Simulation summary

* HfPt6Ga [P4/mmm]: HSE03 electronic DOS in a window of about ±0.2 eV centered on the Fermi energy 0.434 states/eV per atom
* tetragonal RuSn$_2$ [No. 140], +1.6% biaxial strain in the (100) plane: r²SCAN-L electronic DOS in a window of about ±0.2 eV centered on the Fermi energy 0.615 states/eV per atom
* orthorhombic HfTaV$_2$C$_4$ [No. 65]: r2SCAN electronic DOS in a window of about ±0.2 eV centered on the Fermi energy 0.486 states/eV per atom
* orthorhombic MnNi$_5$ [No. 65], +1.12% shear strain between [100] and [010]: HISS electronic DOS in a window of about ±0.2 eV centered on the Fermi energy 0.250 states/eV per atom, spin polarization near the Fermi level -10.40 %, maximum local spin moment 4.309 Bohr magnetons
* tetragonal Y$_4$CNO$_2$ [No. 139], on the lattice of Sc4CNO2: OFR2 electronic DOS in a window of about ±0.2 eV centered on the Fermi energy 0.178 states/eV per atom
* trigonal W$_2$MoGeC$_4$ [No. 156], +1% biaxial strain in the (11-20) plane, other dimensions held: LDA electronic DOS in a window of about ±0.2 eV centered on the Fermi energy 0.539 states/eV per atom
* CuZnSb [Cmcm], on the lattice of CuZnBi: r²SCAN+rVV10 electronic DOS in a window of about ±0.2 eV centered on the Fermi energy 0.271 states/eV per atom
* trigonal Hf$_4$Si$_2$CN [No. 164]: HSE06 electronic DOS in a window of about ±0.2 eV centered on the Fermi energy 0.292 states/eV per atom
* tetragonal Nb$_2$PdNiZn$_2$In$_2$ [No. 115]: BEEF-vdW electronic DOS in a window of about ±0.2 eV centered on the Fermi energy 0.865 states/eV per atom
* monoclinic PtTe$_5$ [No. 10], +3.38% shear strain between [010] and [100]: PBEsol electronic DOS in a window of about ±0.2 eV centered on the Fermi energy 0.306 states/eV per atom, elastic strain energy 3.831 meV per atom, shear stress τ 1.307 GPa
* cubic ScNbCr$_4$ [No. 216]: r2SCAN electronic DOS in a window of about ±0.2 eV centered on the Fermi energy 0.494 states/eV per atom
* tetragonal Hf$_3$Cu$_2$ [No. 139], at 4 GPa: HSE06 electronic DOS in a window of about ±0.2 eV centered on the Fermi energy 0.528 states/eV per atom